Formula & Case & Theory & Remark & E$_{seg}$ vs. substitutional solute in bulk Ru (E$_{seg}$ < 0: segregation favored) [eV] \\
\hline
Cl in hcp Ru at the symmetric tilt grain boundary with boundary plane (10$\bar{1}$1) and rotation axis [1$\bar{2}$10] & substituting on the most open Ru site, one solute atom per 0.66 nm² & DFT-r2SCAN & this method missed its lab check & -0.16 \\